1. alpha-AlF3 (R-3c), interstitial Ti, atoms exchanged with reservoirs of the pure elements: rev-vdW-DF2 with HSE06 band edges (remark: a lower state may be missing; an unsure finite-size correction; not checked against measurements) formation energy for E_F in the middle of the band gap 1.28 eV, lowest-formation-energy charge state at midgap 2 e
2. t-phase Hf0.5Zr0.5O2 (P42/nmc) with 18.8% Sc (cation-site basis) and 4.69% compensating O vacancies (O-site basis), fully relaxed, single Hf13Zr13Sc6O61 SQS: r²SCAN+rVV10 (remark: the tetragonal cell is distorted, and is tetragonal only on average; nearer to cubic than to tetragonal) average transverse effective charge Z*_T of Sc 3.94 e, average transverse effective charge Z*_T of Hf 5.23 e, average transverse effective charge Z*_T of Zr 5.33 e, average transverse effective charge Z*_T of O -2.64 e
3. OH-terminated α-quartz SiO2(0001) (9.7 geminal silanols/nm²), etch step (*O)2SiF(OH) + HCl(g) → (*O)SiClF(OH) + *OH (HCl breaking the Si-O back bond), cell area 1.44 nm²: r²SCAN+rVV10 d(Si–Cl) of the new bond in the product 2.03 Å, d(O–H) of the new bond in the product 0.96 Å
4. aqueous [B(OH)F2-OSiH3]⁻, reactant, before attack at the bond written as a dash: ωB97M-V/SMD//B3LYP-D4 (remark: continuum solvation is poor at so high a charge) Wiberg bond order between the central B and the leaving O 0.78, central B atomic charge (IAO) 1.00 e, partial charge on the leaving oxygen from intrinsic atomic orbital analysis -0.93 e, E_HOMO -10.496 eV, lowest virtual orbital energy ε_L (possibly a diffuse state) 0.838 eV
5. Cu(dmap)2 adsorbed on Al-terminated θ-CuAl2(001) precovered with 3.8 CH3 per nm², 1.83 nm² cell, dmap: 1-dimethylamino-2-propoxide: r²SCAN+rVV10//rev-vdW-DF2 (remark: the same calculation in rev-vdW-DF2 missed its lab check on clean surfaces; the surface itself rearranges; the layer rearranges into a higher form than its reference, and a lower one may exist; the search may have missed a lower arrangement of the layer) adsorption energy E_ads (negative = bound) -4.89 eV
6. initially bare monoclinic HfO2(-111), after adsorbing 10.7 HCl per nm², 1.31 nm² cell: HSE06//r²SCAN+rVV10 (remark: a rebuilt layer, which a real surface needn't reach) valence band edge of the top half of the slab, referenced to the vacuum level -8.87 eV, lowest empty level of the top half of the slab, measured from vacuum -4.18 eV
7. amorphous In-Ga oxide (In:Ga = 1:2), O atom (bonded to 3 Ga; 2.94 Å from the defect) at an O vacancy holding one H (charge +1; as H on metal; the missing O was bonded to 2 In and 1 Ga; nearest metals Ga at 1.9 Å, In at 2.2 Å, In at 2.4 Å, Ga at 3.0 Å and Ga at 3.4 Å): r²SCAN (remark: not checked against measurements; a learned potential made the glass; without the cell's charged background, about 0.2 eV higher per unit of positive charge; with the core hole its sign may differ) initial-state ΔBE(O 1s) vs. the O mean in the defect-free film 0.32 eV, initial-state O 1s core-level binding energy shift relative to the same atom in the defect-free structure 0.15 eV
8. In3Te4 (R-3m), r2SCAN structure: r²SCAN + Boltzmann transport with a constant mean free path (remark: not checked against measurements; without dispersion, so weakly bound layers or chains may lie too far apart) transverse orbital magnetoresistance Δρ/ρ at Bλ = 100 T nm (averaged over three axes) 0.92 %, transverse orbital magnetoresistance Δρ/ρ at Bλ = 1000 T nm (averaged over three axes) 58 %, ordinary (orbital) longitudinal magnetoresistance averaged over three axes at a field–mean-free-path product of 100 T nm 0.14 %, ordinary (orbital) longitudinal magnetoresistance averaged over three axes at a field–mean-free-path product of 1000 T nm 5.4 %
9. β-Si3N4(0001), surface coverage 6.0 NH2 nm⁻² and 6.0 NH nm⁻², reaction N-H* + W(NtBu)2(NMe2)2 → N-W(NtBu)2(NMe2)* + HNMe2 (first ligand exchange), surface supercell of 1.50 nm²: ωB97M-V//r²SCAN+rVV10 (remark: not checked against measurements) adsorption energy before reaction (negative if bound) -0.90 eV, energy of reaction between isolated reactants and isolated products -0.72 eV, energy of the separated products relative to the separated reactants, at the best site found -0.80 eV, product-complex energy relative to the separated reactants (products adsorbed, not yet desorbed) -0.74 eV, E_des (product) 0.02 eV
10. reaction MoCp(CO)2(NO)* → MoCp(CO)(NO)* + CO* on Mo(110) precovered with 11.4 O per nm², A = 1.75 nm²: r²SCAN+rVV10//rev-vdW-DF2 (remark: the same calculation in rev-vdW-DF2 missed its lab check on clean surfaces' barriers; the layer has a lower arrangement that the search missed; the barrier may be too high, as the path starts above the reactants' lowest state; the layer rearranges into a higher form than its reference, and a lower one may exist) E_a,app (from the gas-phase reactant) -2.46 eV
11. reaction between surface-bound ZnCl and H that leaves Zn and HCl adsorbed on the (0001) plane of cobalt: harmonic transition-state theory on optB88-vdW//rev-vdW-DF2 (remark: the same calculation in rev-vdW-DF2 missed its lab check on barriers; probably too high; only an estimate, as no saddle converged) log10 of the forward rate coefficient in s⁻¹ per surface site at 200 °C, for unit coverages of the reactants -4.0, log10 of the forward rate coefficient in s⁻¹ per surface site at 300 °C, for unit coverages of the reactants -0.7, log10 of the forward rate coefficient in s⁻¹ per surface site at 400 °C, for unit coverages of the reactants 1.7, log10 k_b (s⁻¹ per site, unit coverages) at 300 °C 11.2
12. amorphous In-Zn oxide (In:Zn = 1:1), O atom (bonded to 3 In and 1 Zn; 3.13 Å from the defect) (the lower in coupling of 2 such) at an O vacancy (charge 0; the missing O was bonded to 2 In and 3 Zn; nearest metals Zn at 1.7 Å, In at 2.0 Å, Zn at 2.2 Å, Zn at 2.6 Å and In at 2.6 Å): r²SCAN (remark: such values missed their lab check; a learned potential made the glass) ¹⁷O quadrupole coupling C_Q (eQV_zz/h) -1.88 MHz, electric field gradient asymmetry parameter 0.18
13. the gas-phase dissociative ionization e⁻ + SnH3(NHMe) → SnH2(NHMe) + H⁺ + 2 e⁻: ωB97M-V//ωB97X-D3(BJ) (remark: not checked against measurements) thermochemical onset at 0 K 16.50 eV
14. reaction of [Hf(HO2)(O2)(OH)3(H2O)]²⁻ with H2O2 in water to give [Hf(HO2)2(O2)(OH)2]²⁻ plus 2 H2O, ligand, in any protonation state: peroxide: ωB97M-V/SMD//B3LYP-D4 with 12 explicit outer waters plus a DLPNO-CCSD(T) correction found without them (remark: not checked against measurements, and ωB97M-V/SMD's mean absolute error on binding constants is 1.8 log units) log K at 25 °C 3.1
15. CH3NCH adsorbed on Si-terminated TaSi2(10-12): optB88-vdW//rev-vdW-DF2 (remark: the same calculation in rev-vdW-DF2 missed its lab check) formation energy referenced to gas-phase CH4, NH3 and H2 1.55 eV
16. cubic Rh2Y (Fd-3m), relaxed using the r2SCAN functional: LAK + Boltzmann transport with a constant mean free path (remark: not checked against measurements) transverse orbital magnetoresistance Δρ/ρ at Bλ = 100 T nm (averaged over three axes) 2.6 %, transverse orbital magnetoresistance Δρ/ρ at Bλ = 1000 T nm (averaged over three axes) 63 %, ordinary (orbital) longitudinal magnetoresistance averaged over three axes at a field–mean-free-path product of 100 T nm 0.77 %, ordinary (orbital) longitudinal magnetoresistance averaged over three axes at a field–mean-free-path product of 1000 T nm 14 %
17. low-density a-InGaZnO4 (ρ = 5.53 g/cm³), O atom (neighbours Zn at 2.01 Å (which has 4 O), Zn at 2.10 Å (4 O), In at 2.13 Å (4 O), In at 2.28 Å (6 O); 2.85 Å from the defect) at an O vacancy (charge 0; the missing O was bonded to 1 In, 1 Ga and 2 Zn; nearest metals Ga at 1.6 Å, Zn at 1.8 Å, In at 2.2 Å, Zn at 2.6 Å and Ga at 3.5 Å): HSE06 ΔSCF on r²SCAN geometries (remark: not checked against measurements; a learned potential made the glass) O 1s BE shift vs. mean O BE of the defect-free film 0.15 eV
18. H-terminated Si(110) (one H per surface Si atom), band of the rock of CH3 bonded to Si (mixed with the antisymmetric Si-C stretch of CH3 bonded to Si; the 2nd highest in wavenumber of 3 such; 2 modes per cell) at the reacting site after the step Si-H* + SiMe3(NMe2) → Si-SiMe3* + HNMe2, simulation cell of 1.3 nm²: GGA-PBEsol (remark: not checked against measurements; the product may have lower forms) out-of-plane IR intensity per cell 0.6 km/mol
19. amorphous Ta2O5 with 4.7 OH/nm², reaction Ru(tmm)(CO)3 → Ru(tmm)(CO)2* + CO (Ru(tmm)(CO)3 = tricarbonyl(trimethylenemethane)ruthenium) at a full inhibitor layer of acetylacetone (enol) (bound by Hacac + OH* → C5H7O2* + H2O; 3.1 per nm²), in-plane cell area 1.27 nm², pressure of the gas 10 Pa: transition-state theory on ωB97M-V//r²SCAN+rVV10 (remark: not checked against measurements; an unconfirmed saddle; one patch of a glass that a learned potential made; the slab has a lower form; with estimated vibrations) log10 of net reaction events per site per second at 150 °C, disregarding competing reactions -14.2, log10 of net reaction events per site per second at 250 °C, disregarding competing reactions -11.6, log10 of net reaction events per site per second at 350 °C, disregarding competing reactions -9.9
20. Sc-doped, O-deficient Pca2_1 HfO2 with Sc on 6.25% of cation sites and O vacancies on 1.56% (charge-compensating) plus 3.12% (uncompensated) of the O sites, fully relaxed, single Hf30Sc2O61 SQS: r²SCAN (remark: not checked against measurements) unit-cell parameter a 5.238 Å, cell parameter b 5.025 Å, lattice parameter c 5.056 Å
21. orthorhombic TiSi2 (Fddd), interstitial F, additional low-lying site, F located 1.14 Å from the nearest unrelaxed Si position and adjacent to 2 Si and 1 Ti, host Si relaxed away from the lattice sites: PBEsol on rescaled r²SCAN geometries (remark: not checked against measurements) relative energy (above r2SCAN's most stable site, which has F next to 1 Si and 2 Ti, host Si displaced off the lattice sites; without zero-point energy) -0.04 eV
22. reaction Rh(cod)(Cp)* → Rh(cyclo[CH2CH2CHCHCH2CHCHCH])(Cp)* + H* on Rh(211), cod: 1,5-cyclooctadiene: r²SCAN+rVV10//rev-vdW-DF2 (remark: this method puts whole depositions too far uphill; the slab's lower magnetic state isn't used) reaction energy at infinite separation of the adsorbed species -1.33 eV
23. water-solvated anion C4H3O4⁻, singlet, protonated at carboxyl O; ligand, in any protonation state: maleate: B3LYP-D4/C-PCM with no outer waters highest ν_harm 3705 cm-1
24. gaseous Te(OEt)2, name: diethoxotellurium: binary-encounter-Bethe (BEB) theory on Hartree-Fock orbitals with an ωB97M-V threshold (remark: not checked against measurements) total electron-impact ionization cross section Q_ion(10 eV) 0.565 Å², total electron-impact ionization cross section Q_ion(12 eV) 1.16 Å², total electron-impact ionization cross section Q_ion(15 eV) 2.69 Å², total electron-impact ionization cross section Q_ion(20 eV) 6.35 Å², total electron-impact ionization cross section Q_ion(30 eV) 12.0 Å², total electron-impact ionization cross section Q_ion(50 eV) 16.9 Å²